formula, space group, system, method, remark, WF [eV]
NbWS2Te2, Cm, "sheet, 1 layer", rev-vdW-DF2, doubtful, 5.00